DFT results

## TaMnRuAl (space group F-43m), -1.5% biaxial strain in the (001) plane
vdW-DF-cx results
density of states within about 0.2 eV of the Fermi level: 0.848 states/eV per atom
mean Fermi velocity: 2.300 10⁵ m/s
spin polarisation near the Fermi level: -72.04 %
largest spin moment on one atom: 0.846 μB
energy relative to the unstrained cell: 7.382 meV/atom
mean in-plane stress, positive in tension: -5.722 GPa

## GaIn3SSe3, sheet, -1.5% biaxial strain in its plane
PBEsol results
electron affinity: 4.20 eV